Calculated properties

Experiment gives unstrained CdF2 (C1 (fluorite), Fm-3m) a refractive index of 1.56 (at 589 nm). With HSE06+BSE, we obtain for cotunnite-type CdF₂ (biaxial ε∥ = +3%, (010) plane) a refractive index at 589 nm with excitons of 1.727.